Calculated properties

In3GaSe3S in P3m1, Pb substituting for In (site 1 of 3), under +3% of biaxial strain in the (0001) plane (on the ordered crystal's own axes), 1 in 12 by PBE+D3(BJ) (remark: doubtful: the moment doesn't fit the electron count, so bands are partly filled on this k-mesh) -> computed HOMO-LUMO energy gap ΔEHL 0.000 eV
SnSSe in No. 156, As-for-S substitution (AsS) (site 2 of 2), 1 of 8 replaced by hybrid DFT (HSE06) (remark: doubtful: the step to a band edge, which was taken from another method's bands, may not hold here) -> computed HOMO-LUMO energy gap ΔEHL 0.090 eV
GeSi3 in R-3m, neutral Ge vacancy, 32-atom cell by MS2 -> computed HOMO-LUMO energy gap ΔEHL 0.000 eV
Cd3HgZn2Se6 in No. 156, neutral vacant Se site (VSe) (site 3 of 6), 36-atom host supercell by HSE06@PBE -> computed HOMO-LUMO energy gap ΔEHL 0.807 eV
CoNiTi2O6 in No. 146, neutral Co antisite on the Ti site (CoTi) (site 1 of 2), 40-atom host supercell by r²SCAN+rVV10 (remark: not the ground state) -> computed HOMO-LUMO energy gap ΔEHL 0.000 eV
In3Ga4P2As5 in R3m, Te substituting for As (site 3 of 5), 20% Te by DFT (LDA) -> computed HOMO-LUMO energy gap ΔEHL 0.000 eV
In2AlN2P in No. 8, neutral vacant In site (VIn) (site 3 of 4), 36-atom host supercell by vdW-DF-cx -> computed HOMO-LUMO energy gap ΔEHL 0.000 eV
ordered WS0.5Se1.5 in No. 156, Br-for-Se substitution (BrSe) (site 3 of 3), dopant: Br, 16.7% by DFT-PBE -> computed HOMO-LUMO energy gap ΔEHL 0.000 eV